Computed values

formula	symmetry	theory	lattice constant a [Å]	lattice constant c [Å]
Al7NAs6	R3	r2SCAN	10.22	9.493